- p(2×2) asymmetric-dimer model of clean Si(100), one impact of a neutral 5 eV H atom, incident along the normal, aimed at a point 0.1 Å from the highest Si atom, on a line that passes 0.10 Å from Si at the top and 1.82 Å from Si 1.4 Å below the top, slab at 0 K, at the moment of the greatest force on the projectile: PBEsol on r²SCAN geometries (remark: not checked against measurements; one trajectory, not a mean) potential energy V (zero for the slab at rest with the projectile far away) 4.84 eV
- bare Pt(111), one impact of a neutral 14.3 eV Xe atom, incident at 45° from the normal, on a line that passes 1.31 Å from Pt at the top and 1.61 Å from Pt at the top, slab at 0 K, at the moment of the greatest force on the projectile: r²SCAN (remark: not checked against measurements; one trajectory, not a mean) potential energy V (zero for the slab at rest with the projectile far away) 5.57 eV
- clean Cu(111), one impact of a neutral 25 eV H atom, incident along the normal, on a line that passes 0.71 Å from Cu at the top and 1.90 Å from Cu at the top, slab at 0 K, at the moment of the greatest force on the projectile: PBEsol on r²SCAN geometries (remark: not checked against measurements; one trajectory, not a mean; leaves out the loss to the electrons, which may be larger) potential energy V (zero for the slab at rest with the projectile far away) 9.95 eV
- clean monoclinic HfO2(-111) surface, one impact of a neutral 35 eV Ar atom, incident along the normal, aimed at a point 0.1 Å from the highest atom, which is O, on a line that passes 0.10 Å from O at the top and 1.82 Å from Hf 0.9 Å below the top, slab at 0 K, at the moment of the greatest force on the projectile: PBEsol on r²SCAN geometries (remark: not checked against measurements; one trajectory, not a mean) potential energy V (zero for the slab at rest with the projectile far away) 14.09 eV
- clean Mo(110), one impact of a neutral 25 eV F atom, incident along the normal, aimed at a point 0.1 Å from the highest Mo atom, on a line that passes 0.10 Å from Mo at the top and 1.47 Å from Mo 2.1 Å below the top, slab at 0 K, at the moment of the greatest force on the projectile: r²SCAN (remark: not checked against measurements; one trajectory, not a mean) potential energy V (zero for the slab at rest with the projectile far away) 20.87 eV
- free sheet of graphene, one impact of a neutral 35 eV Ar atom, incident along the normal, on a line that passes 1.10 Å from C at the top and 1.11 Å from C at the top, slab at 0 K, at the moment of the greatest force on the projectile: RPBE on r²SCAN geometries (remark: not checked against measurements; one trajectory, not a mean) potential energy V (zero for the slab at rest with the projectile far away) 17.96 eV
- adsorbate-free Si0.5Ge0.5(100) with p(2×2) dimer buckling, one impact of a neutral 25 eV Ar atom, incident along the normal, aimed at a point 0.1 Å from the highest atom, which is Ge, on a line that passes 0.09 Å from Ge at the top and 1.84 Å from Ge 1.7 Å below the top, slab at 0 K, at the moment of the greatest force on the projectile: r²SCAN (remark: not checked against measurements; one trajectory, not a mean) potential energy V (zero for the slab at rest with the projectile far away) 15.81 eV
- restructured model of amorphous Si3N4 containing NH2 and NH, one impact of a neutral 25 eV Ar atom, incident along the normal, aimed at a point 0.1 Å from the middle of the widest gap between the top atoms, on a line that passes 1.87 Å from H 2.1 Å below the top and 0.54 Å from N 3.1 Å below the top, slab at 0 K, at the moment of the greatest force on the projectile: r²SCAN+rVV10 on r²SCAN geometries (remark: not checked against measurements; one trajectory, not a mean; a learned potential made the glass) potential energy V (zero for the slab at rest with the projectile far away) 9.12 eV
- clean W(100), one impact of a neutral 8 eV He atom, incident along the normal, on a line that passes 0.70 Å from W at the top and 1.64 Å from W 1.5 Å below the top, slab at 0 K, at the moment of the greatest force on the projectile: r²SCAN (remark: not checked against measurements; one trajectory, not a mean) potential energy V (zero for the slab at rest with the projectile far away) 5.95 eV
- MoS2 (monolayer), one impact of a neutral 25 eV Ar atom, incident along the normal, on a line that passes 0.98 Å from S at the top and 1.12 Å from Mo 1.6 Å below the top, slab at 0 K, at the moment of the greatest force on the projectile: RPBE on r²SCAN geometries (remark: not checked against measurements; one trajectory, not a mean) potential energy V (zero for the slab at rest with the projectile far away) 11.36 eV
- bare Ru(0001), one impact of a neutral 25 eV H atom, incident along the normal, aimed at a point 0.1 Å from the highest Ru atom, on a line that passes 0.10 Å from Ru at the top and 1.48 Å from Ru 2.0 Å below the top, slab at 0 K, at the moment of the greatest force on the projectile: RPBE on r²SCAN geometries (remark: not checked against measurements; the pseudopotentials make the closest collision's repulsion too high; one trajectory, not a mean; leaves out the loss to the electrons, which may be larger) potential energy V (zero for the slab at rest with the projectile far away) 25.06 eV